Calculated properties

monoclinic HfZrO4 in Pc, No. 7, interstitial H atom next to a vacant O site, C1-symmetry defect of charge +1 at a 3-fold coordinated oxygen site, polar orthorhombic structure with alternating (001) layers of hafnium and zirconium; RPBE at r2SCAN's lattice (remark: the H fills the vacancy; the structure may be metastable in r2SCAN); minimum H-Hf bond distance at the defect site: 2.095 Å
monoclinic HfO2 in P21/c, No. 14, interstitial H atom next to Zr substituting for Hf, C1 geometry, q = -1; HSE06 at r2SCAN's lattice; minimum H-Hf bond distance at the defect site: 2.009 Å